HSE06 with PBE spin-orbit shift and PBE potential alignment gives the cation-first In4PAs3/Al3GaSb4 heterojunction with Ge–Ge pairs at +0% substrate strain (remark: positive if it keeps its carrier in the second material) a ΔEv of 0.524 eV and an offset between the conduction band minima of -1.06 eV.

VASP (PBE) gives the cation-first GaIn3P2As2/AlGa3As2Sb2 interface with AlGa3As2Sb2 under −0.2% strain (remark: positive if it keeps its carrier in the second material) a ΔEv of 0.420 eV and an offset between the conduction band minima of -0.221 eV.

Our DFT code (PBE) predicts that Al2PAs on SiGe3 at −1.2% strain, cation first, with As–Zn pairs (remark: positive if it keeps its carrier in the second material) has a ΔEv of 0.756 eV and an offset between the conduction band minima of 0.239 eV.

Our DFT code (PBE) predicts that the cation-first AlInP2/GaAs interface with GaAs under +0% strain (remark: positive if it keeps its carrier in the second material) has a ΔEv of 0.561 eV and an offset between the conduction band minima of 0.652 eV.

VASP (LAK) predicts that the cation-first GaInAsSb/GaIn3As4 interface with GaIn3As4 under +0% strain (remark: positive if it keeps its carrier in the second material) has a ΔEv of -0.443 eV and an offset between the conduction band minima of 0.0617 eV.

VASP (PBE) gives the cation-first AlGa3As2Sb2/GaInAs2 interface with GaInAs2 under +0.5% strain (remark: positive if it keeps its carrier in the second material) a ΔEv of -0.208 eV and an offset between the conduction band minima of 0.427 eV.

Our DFT code (r2SCAN) predicts that the cation-first ZnTe/GaInAsSb interface with GaInAsSb under +0.25% strain (remark: positive if it keeps its carrier in the second material) has a ΔEv of 0.677 eV and an offset between the conduction band minima of 1.11 eV.

HSE06 with PBE spin-orbit shift and PBE potential alignment gives the cation-first Al3GaAs4/GaAs interface with GaAs under −1% strain (remark: positive if it keeps its carrier in the second material) a ΔEv of 0.408 eV and an offset between the conduction band minima of 0.0679 eV.

Our DFT code (LDA) predicts that the cation-first AlP/Si3Ge interface with Si3Ge under +1% strain (remark: positive if it keeps its carrier in the second material) has a ΔEv of 1.20 eV and an offset between the conduction band minima of -0.159 eV.

HSE06 with PBE spin-orbit shift and PBE potential alignment predicts that the cation-first InP/GaIn3As4 interface with GaIn3As4 under −1.7% strain (remark: positive if it keeps its carrier in the second material) has a ΔEv of 0.444 eV and an offset between the conduction band minima of 0.482 eV.

HSE06 with PBE spin-orbit shift and PBE potential alignment gives the cation-first AlGaAs2/GaAs interface with GaAs under +1% strain (remark: positive if it keeps its carrier in the second material) a ΔEv of 0.274 eV and an offset between the conduction band minima of 0.275 eV.

Our DFT code (PBE) gives AlGaPAs on SiGe3 at −1.2% strain, cation first, with As–Zn pairs (remark: positive if it keeps its carrier in the second material) a ΔEv of 0.559 eV and an offset between the conduction band minima of 0.511 eV.

Our DFT code (r2SCAN) gives the cation-first MgZnSe2/Ga3InAs4 interface with Ga3InAs4 under +0% strain (remark: positive if it keeps its carrier in the second material) a ΔEv of 1.54 eV and an offset between the conduction band minima of 0.312 eV.

VASP (LAK) predicts that Si3Ge5 on Ge (ε = −0.6%) (remark: positive if it keeps its carrier in the second material) has a ΔEv of 0.263 eV and an offset between the conduction band minima of -0.132 eV.

VASP (PBE) predicts that the cation-first AlInP2/Ga3InAs4 interface with Ga3InAs4 under −1% strain (remark: positive if it keeps its carrier in the second material) has a ΔEv of 0.563 eV and an offset between the conduction band minima of 0.914 eV.

HSE06 with PBE spin-orbit shift and PBE potential alignment predicts that the cation-first Ga3InAs2Sb2/InAs interface with InAs under −0.5% strain (remark: positive if it keeps its carrier in the second material) has a ΔEv of -0.360 eV and an offset between the conduction band minima of 0.182 eV.

Our DFT code (LDA) predicts that the anion-first junction between AlInAs2 and underlying Al3InAs2Sb2 held at −2% strain (remark: positive if it keeps its carrier in the second material) has a ΔEv of 0.243 eV and an offset between the conduction band minima of -0.243 eV.

Our DFT code (LDA) gives the cation-first AlSb/InSb interface with InSb under −1% strain (remark: positive if it keeps its carrier in the second material) a ΔEv of 0.266 eV and an offset between the conduction band minima of 0.904 eV.

Our DFT code (LDA) gives the cation-first Al4AsSb3/GaInAs2 interface with GaInAs2 under +1% strain (remark: positive if it keeps its carrier in the second material) a ΔEv of -0.0676 eV and an offset between the conduction band minima of 1.05 eV.

HSE06 with PBE spin-orbit shift and PBE potential alignment predicts that the cation-first AlInAs2/GaInAs2 interface with GaInAs2 under +0% strain (remark: positive if it keeps its carrier in the second material) has a ΔEv of 0.229 eV and an offset between the conduction band minima of 0.579 eV.

Our DFT code (PBE) predicts that the anion-first junction between MgCdTe2 and underlying In2AsSb held at +0% strain (remark: positive if it keeps its carrier in the second material) has a ΔEv of 0.409 eV and an offset between the conduction band minima of 1.54 eV.

VASP (PBE) predicts that the cation-first MgCdSe2/In2PAs heterojunction with P–Zn pairs at +0.5% substrate strain (remark: positive if it keeps its carrier in the second material) has a ΔEv of 1.09 eV and an offset between the conduction band minima of 0.292 eV.

Our DFT code (r2SCAN) gives Al4AsSb3 on In2PAs at −1% strain, anion first (remark: positive if it keeps its carrier in the second material) a ΔEv of -0.373 eV and an offset between the conduction band minima of 0.760 eV.

Our DFT code (PBE) predicts that Ga4PSb3 on Ga3InAs4 at +2.5% strain, cation first (remark: positive if it keeps its carrier in the second material) has a ΔEv of -0.342 eV and an offset between the conduction band minima of 0.344 eV.